crystal	space group	case	functional	result
Rb2K2CdBi2	R-3m	-1% biaxial strain in the (10-10) plane	SevenNet-l3i5 (machine-learned potential)	atomic volume 51 A^3/atom
Ti2Nb2WRu3	P4mm, no. 99	-	rMS-RPBEl	E_f -0.4 eV/atom
Cs2Rb2KCuP2	R-3m, no. 166	-	r2SCAN meta-GGA	calculated smallest direct gap 1.369 eV
Mg2NiCu	Fm-3m, no. 225	-	HSE06 hybrid DFT	density of states within about 0.2 eV of the Fermi energy 0.332 states/eV per atom; mean Fermi velocity ⟨v_F⟩ 10.17 10⁵ m/s; Voigt–Reuss–Hill shear modulus 36.09 GPa; polycrystalline Young's modulus (Hill) 94.03 GPa; elastic stiffness c11 100.8 GPa; elastic stiffness c12 68.85 GPa